{"compound": "Li2IrReO6", "space_group": "R3", "system": "tantalum substituting for rhenium (Ta(Re)), 1 in 4", "method": "DFT (PBE)", "remark": "doubtful: it includes the strain energy of another functional's geometry", "substitution energy [eV]": -3.27}
{"compound": "Na3AsS4", "space_group": "P-421c", "method": "PET-OMat-S+D3(BJ) (machine-learned potential)", "energy of formation [eV per atom]": -0.89}
{"compound": "ordered Sn0.25Si0.75", "space_group": "R3m", "method": "hybrid DFT (HSE06)", "calculated smallest direct gap [eV]": 0.907}
{"compound": "TaInSe2", "space_group": "P-6m2", "system": "gallium substituting for indium (Ga(In)), 25% Ga", "method": "DFT (r2SCAN)", "lattice constant a [Å]": 3.432, "lattice constant c [Å]": 9.307, "mean distance from the doped site to its 8 nearest neighbours [Å]": 3.306, "change in volume per atom [%]": -0.763}